formula & system & functional & remark & molecular adsorption energy (negative if bound) [eV] \\
\hline
a-SiO2 with an OH site density of 4.1 sites/nm² & tetrakis(ethylmethylamido)hafnium adsorbed on a full inhibitor layer of butylphosphonic acid (bound by BuPO3H2 + OH* → PC4H10O3* + H2O; 3.4 per nm²), slab cell with a surface area of 1.45 nm² & ωB97M-V//r2SCAN+rVV10 & not checked against measurements; one patch of a glass that a learned potential made; the slab has a lower form & -1.11 \\
clean (110) surface of tungsten & HfI4 adsorbed on a full inhibitor layer of butanethiol (bound by BuSH → C4H9* + S* + ½ H2; 2.7 per nm²), less one molecule per cell,, slab cell with a surface area of 1.48 nm² & optB88-vdW//r2SCAN+rVV10 & not checked against measurements & -3.25 \\
a-Al2O3 with an OH site density of 7.2 sites/nm² & benzaldehyde adsorbed, slab cell with a surface area of 1.11 nm² & optB88-vdW//r2SCAN+rVV10 & not checked against measurements; one patch of a glass that a learned potential made; the slab has a lower form & -1.30 \\
clean (110) surface of molybdenum & MoCl5 adsorbed, slab cell with a surface area of 1.12 nm² & r2SCAN+rVV10 & a lower, reacted state exists & -6.78 \\
bare Pt(111) & MoO2Cl2 adsorbed on a full inhibitor layer of bis(dimethylamino)dimethylsilane (bound by SiMe2(NMe2)2 → SiC6H17N2* + ½ H2; 1.2 per nm²), 1.67 nm² cell & r2SCAN+rVV10 & not checked against measurements & -1.69 \\
clean (001) surface of C54-type TiSi2 & tricarbonyl(trimethylenemethane)ruthenium adsorbed on a full inhibitor layer of acetic acid (bound by AcOH → C2H3O2* + H*; 3.2 per nm²), slab cell with a surface area of 1.57 nm² & optB88-vdW//r2SCAN+rVV10 & not checked against measurements; the slab has a lower form & -0.89 \\
a-HfO2 with an OH site density of 6.7 sites/nm² & methoxo(methyl)bis(methylcyclopentadienyl)hafnium adsorbed on a full inhibitor layer of butanethiol (bound by BuSH + OH* → C4H9S* + H2O; 3.3 per nm²), less one molecule per cell,, slab cell with a surface area of 1.19 nm² & ωB97M-V//r2SCAN+rVV10 & not checked against measurements; one patch of a glass that a learned potential made & -1.08 \\
a-InGaZnO4 with an OH site density of 6.9 sites/nm² & tetrakis(dimethylamido)hafnium adsorbed on a full inhibitor layer of (dimethylamino)trimethylsilane (bound by SiMe3(NMe2) + H* → SiC3H9* + C2H7N; 3.4 per nm²), slab cell with a surface area of 1.16 nm² & HSE06-D3(BJ)//r2SCAN+rVV10 & not checked against measurements; one patch of a glass that a learned potential made; the slab has a lower form & -0.68 \\
clean (100) surface of TiN & benzotriazole adsorbed, slab cell with a surface area of 1.16 nm² & optB88-vdW//r2SCAN+rVV10 & not checked against measurements & -1.53 \\
clean (0001) surface of ruthenium & tricarbonyl(trimethylenemethane)ruthenium adsorbed on a full inhibitor layer of benzotriazole (bound by benzotriazole → C6H5N3*; 1.9 per nm²), less one molecule per cell,, slab cell with a surface area of 1.57 nm² & rev-vdW-DF2//r2SCAN+rVV10 & not checked against measurements & -3.09 \\
amorphous Si3N4 with 4.3 NH2 and 4.3 NH per nm² & tetrakis(dimethylamido)hafnium adsorbed on a full inhibitor layer of butylamine (bound by BuNH2 → C4H11N*; 1.7 per nm²), less one molecule per cell,, 1.16 nm² cell & r2SCAN+rVV10 & not checked against measurements; one patch of a glass that a learned potential made; the slab has a lower form & -1.53 \\
clean (111) surface of copper & MoCl5 adsorbed on a full inhibitor layer of 3-hexyne (bound by hexyne → C6H9* + ½ H2; 2.7 per nm²), slab cell with a surface area of 1.48 nm² & optB88-vdW//r2SCAN+rVV10 & not checked against measurements & -1.82 \\
a-TiO2 with an OH site density of 4.1 sites/nm² & butanal adsorbed, slab cell with a surface area of 1.46 nm² & optB88-vdW//r2SCAN+rVV10 & not checked against measurements; one patch of a glass that a learned potential made & -1.24 \\
hydroxylated m-ZrO2(-111), bridging OH coverage 4.5 nm⁻² & tetrakis(dimethylamido)hafnium adsorbed on a full inhibitor layer of butanethiol (bound by BuSH + OH* → C4H9S* + H2O; 3.0 per nm²), less one molecule per cell,, slab cell with a surface area of 1.33 nm² & HSE06-D3(BJ)//r2SCAN+rVV10 & not checked against measurements & -1.62 \\
a-Ta2O5 with an OH site density of 4.7 sites/nm² & HfCl4 adsorbed on a full inhibitor layer of aniline (bound by aniline + OH* → C6H6N* + H2O; 3.9 per nm²), slab cell with a surface area of 1.27 nm² & ωB97M-V//r2SCAN+rVV10 & not checked against measurements; one patch of a glass that a learned potential made; the slab has a lower form & -0.67 \\
clean (0001) surface of cobalt & HfCl4 adsorbed on a full inhibitor layer of (dimethylamino)trimethylsilane (bound by SiMe3(NMe2) → SiC5H14N* + ½ H2; 2.0 per nm²), less one molecule per cell,, slab cell with a surface area of 1.47 nm² & rev-vdW-DF2//r2SCAN+rVV10 & not checked against measurements & -2.26 \\
AlN(0001) fully covered by NH2 and NH3 in a 3:1 ratio, one per top Al site & 3-hexyne adsorbed, slab cell with a surface area of 1.00 nm² & optB88-vdW//r2SCAN+rVV10 & not checked against measurements; the polar slab has an unscreened field & -0.66 \\